Computed values

DFT (r2SCAN) gives a Zn atom (bonded to 4 O; 3.78 Å from the defect) at an O vacancy (charge 0; the missing O was bonded to 3 In and 1 Ga; nearest metals In at 2.0 Å, Ga at 2.0 Å, In at 2.2 Å, In at 2.5 Å and Zn at 3.5 Å) in low-density amorphous structure of InGaZnO4 at 4.75 grams per cubic centimetre (remark: not checked against measurements; a learned potential made the glass; with the core hole its sign may differ) an initial-state Zn 1s binding-energy shift (relative to its element's mean in the defect-free film) of -0.11 eV and an initial-state Zn 1s binding-energy shift (relative to the same atom without the defect) of -0.07 eV.